Formula & Case & Method & Remark & Total energy relative to the wurtzite-structure film [meV per formula unit] \\
\hline
planar-constrained hexagonal h-Al0.67Sc0.33N with 16.7% of the cations replaced by Y & 0% biaxial strain relative to the wurtzite phase's (0001) plane, one Al24Sc16Y8N48 SQS cell & r²SCAN+rVV10 & not checked against measurements & 174.9 \\
(Mg, Hf) co-doped layered hexagonal AlN with 8.33% Mg and 8.33% Hf on the cation sites, layers held flat & -3% biaxial strain relative to the wurtzite phase's (0001) plane, one Al40Mg4Hf4N48 SQS cell & LDA & not checked against measurements & 539.6 \\
(Ca, Ti) co-doped layered hexagonal AlN with 8.33% Ca and 8.33% Ti on the cation sites, layers held flat & 0% biaxial strain relative to the wurtzite phase's (0001) plane, one Al40Ca4Ti4N48 SQS cell & PBEsol & not checked against measurements & 322.0 \\
(Mg, Ti) co-doped layered hexagonal AlN with 16.7% Mg and 16.7% Ti on the cation sites, layers held flat & +3% biaxial strain relative to the wurtzite phase's (0001) plane, one Al32Mg8Ti8N48 SQS cell & PBEsol & not checked against measurements & 44.2 \\
(Zn, Ti) co-doped layered hexagonal AlN with 8.33% Zn and 8.33% Ti on the cation sites, layers held flat & -3% biaxial strain relative to the wurtzite phase's (0001) plane, one Al40Zn4Ti4N48 SQS cell & r²SCAN & not checked against measurements & 597.6 \\
(Mg, Zr) co-doped layered hexagonal AlN with 16.7% Mg and 16.7% Zr on the cation sites, layers held flat & 0% biaxial strain relative to the wurtzite phase's (0001) plane, one Al32Mg8Zr8N48 SQS cell & HSE06 on r²SCAN+rVV10 geometries & not checked against measurements & 249.1 \\
planar-constrained hexagonal h-GaN with 33.3% of the cations replaced by Gd & -1% biaxial strain relative to the wurtzite phase's (0001) plane, one Ga32Gd16N48 SQS cell & r²SCAN & not checked against measurements & 371.5 \\
(Zn, Hf) co-doped layered hexagonal GaN with 16.7% Zn and 16.7% Hf on the cation sites, layers held flat & +2% biaxial strain relative to the wurtzite phase's (0001) plane, one Ga32Zn8Hf8N48 SQS cell & HSE06 on r²SCAN+rVV10 geometries & not checked against measurements & 296.3 \\
planar-constrained hexagonal h-ZnO with 25% of the cations replaced by Cd & 0% biaxial strain relative to the wurtzite phase's (0001) plane, one Zn36Cd12O48 SQS cell & PBEsol & not checked against measurements & 225.3 \\
(Mg, Si) co-doped layered hexagonal GaN with 16.7% Mg and 16.7% Si on the cation sites, layers held flat & 0% biaxial strain relative to the wurtzite phase's (0001) plane, one Ga32Mg8Si8N48 SQS cell & HSE06 on r²SCAN+rVV10 geometries & not checked against measurements & 530.6 \\
planar-constrained hexagonal h-GaN with 33.3% of the cations replaced by Lu & +2% biaxial strain relative to the wurtzite phase's (0001) plane, one Ga32Lu16N48 SQS cell & HSE06 on r²SCAN+rVV10 geometries & not checked against measurements & 271.0 \\
vacancy-compensated Si-doped Al0.75Sc0.25N in the layered hexagonal phase, kept flat, with 6.25% Si and 2.08% vacancies per cation site & +2% biaxial strain relative to the wurtzite phase's (0001) plane, one Al32Sc12Si3N48 SQS cell & r²SCAN+rVV10 & not checked against measurements & 170.3 \\
(Zn, Ti) co-doped layered hexagonal GaN with 16.7% Zn and 16.7% Ti on the cation sites, layers held flat & 0% biaxial strain relative to the wurtzite phase's (0001) plane, one Ga32Zn8Ti8N48 SQS cell & PBEsol & not checked against measurements & 385.1 \\
(Zn, Zr) co-doped layered hexagonal AlN with 8.33% Zn and 8.33% Zr on the cation sites, layers held flat & -2% biaxial strain relative to the wurtzite phase's (0001) plane, one Al40Zn4Zr4N48 SQS cell & HSE06 on r²SCAN+rVV10 geometries & not checked against measurements & 497.2 \\
(Ca, Zr) co-doped layered hexagonal AlN with 16.7% Ca and 16.7% Zr on the cation sites, layers held flat & -1% biaxial strain relative to the wurtzite phase's (0001) plane, one Al32Ca8Zr8N48 SQS cell & r²SCAN+rVV10 & not checked against measurements & 364.4 \\